First-principles data

We ran r²SCAN on Ti5N4 (space group #87) (remark: the magnetic order is undecided) and found that its site magnetic moment (max.) is 0.15 Bohr magnetons, its saturation magnetization is 0.00 T, its magnitude of the spin polarization at the Fermi level is 0.00 % and its energy change from FM to the most stable non-FM ordering is -2.8 meV per magnetic atom.
We ran GGA-PBEsol on Pr3RuGe2 (space group #62) (remark: 4f moments left out) and found that its net spin moment is 0.00 μ_B/atom.